First-principles data

Crystal  Functional  Remark  E<sub>form</sub> using CH<sub>4</sub> gas and H<sub>2</sub> gas as references [eV]
CH<sub>2</sub>CCHCCH<sub>2</sub>/NiAl(110) with mixed Al/Ni termination  optB88-vdW//rev-vdW-DF2  the same calculation in rev-vdW-DF2 missed its lab check  5.79